DFT results

Calculations on a single Mo adatom on the Cu(111) surface whose outermost layer is one-quarter Bi with DFT-PBEsol (remark: not checked against measurements; the adatom is metastable, as it's lower once it enters or rearranges the surface; functionals disagree on its spin; the added element's arrangement is assumed) yield a hopping diffusion barrier in the easiest direction of 0.624 eV and a barrier for exchange with a surface atom of 0.913 eV. Calculations on a single Cu adatom on W(110) with Sb in a quarter of its top layer with DFT-PBEsol (remark: not checked against measurements; the added element's arrangement is assumed) yield a hopping diffusion barrier in the easiest direction of 0.766 eV and a barrier for exchange with a surface atom of 0.955 eV. Calculations on a single Mo adatom on the Ru(0001) surface whose outermost layer is one-quarter Ga with DFT-PBEsol (remark: not checked against measurements; the added element's arrangement is assumed) yield a hopping diffusion barrier in the easiest direction of 1.246 eV.